r²SCAN run on HfN in Fm-3m, Ti migration by the vacancy mechanism, on Hf's site, paired with a vacancy of Hf (remark: this method missed its lab check) finished: activation energy of diffusion at a fixed vacancy concentration = 4.12 eV
r2SCAN+rVV10//rev-vdW-DF2 run on reaction Mo(N(CH3)2)4* → Mo(N(CH3)2)3* + N(CH3)2* on Mo(110) precovered with 4.6 O per nm², in-plane cell area 1.75 nm² (remark: the same calculation in rev-vdW-DF2 missed its lab check on clean surfaces' barriers; the barrier may be too high, as the path starts above the reactants' lowest state; the saddle has no imaginary mode on a rigid slab) finished: activation barrier from the adsorbed reactant = 0.41 eV, energy of the transition state relative to the gas-phase reactant = -3.60 eV, energy of the transition state less that on the clean surface, both relative to the gas = 0.75 eV
PBEsol + defect scattering theory run on dihafnium silicide in I4/mcm, no. 140, C replacing Si (remark: not checked against measurements) finished: residual resistivity in the dilute limit (averaged over directions) = 6.10 μΩ cm per at.%
transition-state theory on rev-vdW-DF2//r2SCAN+rVV10 run on clean (100)-oriented TiN surface, reaction HfCl4 → HfCl3* + Cl* at a full inhibitor layer of pyridine (bound by pyridine → C5H4N* + ½ H2; 4.5 per nm²), less one molecule per cell,, 10 Pa gas pressure, 1.78 nm² cell (remark: not checked against measurements; an unconfirmed saddle; other bonds change too; the product can fall back, so it assumes a further step that takes 1 s; with estimated vibrations) finished: log10 of the net rate per site in s⁻¹, ignoring competing reactions (150 °C) = -7.6, log10 of the net rate per site in s⁻¹, ignoring competing reactions (250 °C) = -8.6, log10 of the net rate per site in s⁻¹, ignoring competing reactions (350 °C) = -9.3